Simulation summary

With LDA, we obtain for the H-MoSTe/MoSe2 heterobilayer with AbA CaC stacking (top layer Te-Mo-S from the bottom up) (stacking listed bottom to top, anions in uppercase, layers strained to a common in-plane lattice constant) (remark: not checked against measurements) a ΔE relative to AbA BcB stacking of -10.56 meV per unit cell, an interlayer spacing d (between the facing atomic planes) of 3.222 Å, a potential step (top vacuum minus bottom vacuum) of -1204.4 mV, a frequency of the shearing vibration between rigid layers of 20.4 cm-1 and a rigid-layer breathing mode frequency of 29.4 cm-1.